First-principles data

Compound & Space group & Functional & Volume per atom [Å³ per atom] \\
\hline
Al$_{4}$AsP$_{3}$ & Pmn2$_{1}$, orthorhombic & DFT (r2SCAN) & 21.1 \\